Computed values

SbAs3O2S4 (Cm)
functional: MACE-MPA-0+D3(BJ) (machine-learned potential)
ω_max(Γ) of the simulation cell: 609.2 cm-1

indium bismuth sulfide InBiS3 (#36)
functional: HSE06+D3(BJ)
wavenumber of the lowest-lying optical phonon at the Brillouin zone centre (negative if imaginary): 18.76 cm-1

RhBaSbO6 (#149)
functional: DFT-PBEsol
remark: without LO-TO splitting
maximum zone-center phonon frequency (no LO-TO splitting): 636 cm-1

Cd3Zn2Se2Te3 (Imm2), -2% biaxial strain in the (010) plane
functional: DFT-r2SCAN
wavenumber of the lowest-lying optical phonon at the Brillouin zone centre (negative if imaginary): 25.17 cm-1